Within r2SCAN+rVV10, the etch step (*N)3Si(NH2) + HF(g) + NH3(g) → (*N)2SiF(NH2) + *NH + NH3(g) (HF breaking the Si-N back bond, with NH3 as the proton's relay) on β-Si3N4(10-10) slab capped with 4.5 NH2/nm² and 4.5 NH/nm² (cell area 1.32 nm²) (remark: not checked against measurements) is found to have a total adsorption energy of the two co-adsorbed reactants (negative for exothermic adsorption) of -1.47 eV, a ΔE_rxn with reactants and products at infinite separation of -0.60 eV and a ΔE on going from isolated reactants to isolated products at the preferred site among those tested of -0.85 eV.